r²SCAN+rVV10 predicts that one NO molecule in Si₃₀C₁₀O₅₅H₃₀ model of organosilicate glass (SiCOH) with a methyl-to-silicon ratio of 1:3 (at one cell's bottleneck, centred 1.45 Å from the nearest atom of the undisturbed glass, closest contact N to H 2.37 Å) (remark: not checked against measurements; the glass is a bond-switching model; the search can miss sites where the gas takes an electron or reacts; a lower site may be missing) has a barrier to diffusion (highest point of the easiest path through the glass, relative to the lowest site) of 0.62 eV. r²SCAN+rVV10 predicts that one H2O molecule in amorphous Ga2O3 (at one cell's bottleneck, centred 1.86 Å from the nearest atom of the undisturbed glass, closest contact H to O 1.37 Å) (remark: not checked against measurements; a learned potential made the glass; for the intact gas, which may also react with the glass; the gas reacts beyond the saddle; one of the path's saddles is unconfirmed, so the barrier may be too low; a lower site may be missing) has a barrier to diffusion (highest point of the easiest path through the glass, relative to the lowest site) of 2.61 eV.